r²SCAN predicts that CaBeO₂ (Cmcm) has a calculated minimum direct energy gap of 4.16 eV.
r²SCAN predicts that Ga₄Sb₂O₉ (Pbam) has a high-frequency dielectric constant ε_∞ (r2SCAN) of 4.10.
DD-RSH-CAM with spin-orbit coupling predicts that LiCa₂YMg₂S₆ (C2/m) has a calculated VBM–CBM gap of 3.93 eV.
HSE06 gives HfZnAs₂ (I-42d) an enthalpy of formation of -0.42 eV per atom.
r²SCAN gives the (101) surface of Y2BiInS6 (Ibca) a γ_surf of 0.54 J/m2.
r²SCAN gives Cs₂SrI₄ (Pbam) an atomic volume of 53.5 Å^3/atom.
r²SCAN+U gives MnAuAlO4 (P2/c) a modulus of elasticity in shear of 52 GPa and a Young's modulus of 137 GPa.
r²SCAN gives Sc₈Hf₂N₉ (P-1) an atomic volume of 12.1 Å^3/atom.
r²SCAN gives Li2HfAl (F-43m) an enthalpy of formation of 0.09 eV per atom.
r²SCAN gives Nb₂InN (P-3m1) a net magnetic moment μ of 0.00 μB/atom.
r²SCAN gives HfZrI₈ (P-1) a calculated VBM–CBM gap of 2.13 eV.
r²SCAN predicts that CsKLa2Th2Ti2O12 (Pmma) has an energy above the convex hull of competing phases of 44 meV per atom.